Calculated properties

Al₂CuAu₇(1 0 0) [No. 139], 6.2 Å thick layer; HSE06 (remark: doubtful: it includes the strain energy of another functional's geometry); E_surf: 0.9 J m-2
ZnBa₂NAs [No. 11]; HSE06; cell length a: 7.179 Å; b-axis length: 4.194 Å; c-axis lattice parameter: 9.170 Å; mass per unit volume: 5.439 g/cm³; average nearest-neighbor distance: 2.357 Å; lattice angle β of the conventional cell: 108.5 deg
Co₅Fe(101̄0) [No. 189], 3.7 Å thick layer; HSE06 (remark: doubtful: it includes the strain energy of another functional's geometry); E_surf: 1.6 J m-2
CuAg₂Mg [No. 119]; v2-sregTM; D(E) averaged from about 0.2 eV below to about 0.2 eV above EF: 0.295 states/eV per atom; mean Fermi velocity ⟨vF⟩: 12.12 10⁵ m/s
La2Ni3Si2 [C2/m], (001) surface, 5.9 Å film; r2SCAN+rVV10; D(E) averaged from about 0.2 eV below to about 0.2 eV above EF: 0.715 states/eV per atom
Pd₃Pt₁₂Cr [No. 123]; PBEsol+SOC; D(E) averaged from about 0.4 eV below to about 0.4 eV above EF: 1.345 states/eV per atom; largest atomic spin magnetic moment: 2.469 μB; maximum absolute m_orb over all atomic sites: 0.204 μB
AlZnFe₂(1 0 0) [No. 119], 7.2 Å thick layer; vdW-DF2 (remark: doubtful: it includes the strain energy of another functional's geometry); E_surf: 1.6 J m-2
ZnRh₉Mg₂ [No. 123]; r2SCAN; cell length a: 3.818 Å; c-axis lattice parameter: 11.54 Å
AgSrBaSb [No. 216], neutral silver on the strontium site, cell size N_atoms = 32; PBEsol; computed HOMO-LUMO gap: 0.000 eV
GdSeO3Cl [Pnma], (010) surface, 10.5 Å film; HISS; largest atomic spin magnetic moment: 6.921 μB
Ni₂LiP₂ [No. 139], neutral phosphorus vacancy, cell size N_atoms = 25; HSEsol; D(E) averaged from about 0.4 eV below to about 0.4 eV above EF: 0.379 states/eV per atom
Ce2N2Se [P-3m1], (11-20) surface, 3.9 Å film; HSE06; computed Eg (direct): 2.601 eV